First-principles data

r2SCAN meta-GGA predicts that Sc4PdAu2Ga [R-3m] has a lattice parameter a of 4.747 Å, a unit cell dimension c of 23.23 Å, a density ρ of 8.240 g/cm^3 and an average nearest-neighbor distance ⟨dNN⟩ of 2.872 Å.